Simulation summary

When an In2 P1 Pt8(113) slab in #123 is calculated with DFT-r2SCAN, the surface energy is 1.46 J/m^2.
When a Co1 Fe4 Th1(21-32) slab in #187 is calculated with DFT-r2SCAN, the surface energy is 2.09 J/m^2.
When a S3 Sc4(332) slab in #220 is calculated with DFT-r2SCAN, the surface energy is 1.19 J/m^2.
When a Cu1 Pr2 Rh2(11-2) slab in #15 is calculated with DFT-r2SCAN, the surface energy is 1.23 J/m^2.
When an Al4 O7 Sr1(001) slab in #15 is calculated with DFT-r2SCAN, the surface energy is 1.47 J/m^2.
When a La1 Te2 Tl1(0001) slab in #166 is calculated with r²SCAN+rVV10, the surface energy is 0.30 J/m^2.
When the (10-10) surface of LiBa3Ir2O9 in P63/mmc is calculated with DFT-r2SCAN, the surface energy is 0.64 J/m^2.
When a Fe1 Mn1 O6 Y2(010) slab in #14 is calculated with DFT-r2SCAN, the surface energy is 1.36 J/m^2.